ScHf5Zr3 (P63/mcm) was studied in r²SCAN, where its states at Fermi level with spin-orbit coupling equals 0.56 per eV per atom and its cohesive energy with spin-orbit coupling equals 5.65 eV/atom. La2Ni2O5 (C2/c) was studied in GW (G0W0@r²SCAN), where its calculated least direct gap equals 2.24 eV, its calculated band gap with spin-orbit coupling equals 2.23 eV, its quasiparticle weight at valence top equals 0.66 and its quasiparticle weight at conduction bottom equals 0.67. Mn3Cr2Sb(PO4)6 (P1) was studied in HSE06, where its sizes of the largest moments within atomic spheres (Mn) equals 4.16 μB and its sizes of the largest moments within atomic spheres (Cr) equals 2.52 μB. Within r²SCAN, SrAuIn (P-62m) is found to have a colour CIELAB (L*) of 81, a colour CIELAB (a*) of 3, a colour CIELAB (b*) of 7 and a colour CIELAB (C*) of 8. Rb3Sc2PaTe6 (C2/m) was studied in r²SCAN+rVV10, where its band centre from the Fermi level (filled shells, Pa 5f) equals -1.03 eV, its electrons per atom (filled shells, Te 5s) equals 1.7, its band centre from the Fermi level (filled shells, Te 5s) equals -11.71 eV, its electrons per atom (filled shells, Te 5p) equals 4.8 and its band centre from the Fermi level (filled shells, Te 5p) equals -3.36 eV. C13H8O3S (C2/c) was studied in r²SCAN+rVV10, where its mean Bader charge (C) equals 0.03 e, its mean Bader charge (H) equals 0.10 e, its mean Bader charge (O) equals -1.29 e and its mean Bader charge (S) equals 2.66 e. Within r²SCAN+U+rVV10, KHg2FeCl8 (P-1) is found to have a hole mass (at 18° from [111]) of 1.7 m_e, a hole mass (at 12° from [1−11]) of 3.6 m_e and a hole mass (at 21° from [10−1]) of 38 m_e. CaYMgAg (P4mm) was studied in r²SCAN, where its electrons per atom (filled shells, Y 4d) equals 2.4, its band centre from the Fermi level (filled shells, Y 4d) equals -1.40 eV, its electrons per atom (filled shells, Ag 4d) equals 9.8 and its band centre from the Fermi level (filled shells, Ag 4d) equals -5.11 eV. Zr6MnAg (I4/mmm) was studied in r²SCAN, where its resistivity times mean free path along worst axis equals 26.2 ×10⁻¹⁶ Ω m². BaPt2Sb (R-3m) was studied in r²SCAN+rVV10, where its calculated band gap equals 0.00 eV. Within r²SCAN+U, La3CoGa2O9 (P-3m1) is found to have an energy of formation of -2.86 eV/atom. Ti4Cr2Al3C3 (C2/c) was studied in r²SCAN, where its mean Bader basin volume (Ti) equals 9.7 Å³, its mean Bader basin volume (Cr) equals 11.6 Å³, its mean Bader basin volume (Al) equals 19.0 Å³ and its mean Bader basin volume (C) equals 11.5 Å³.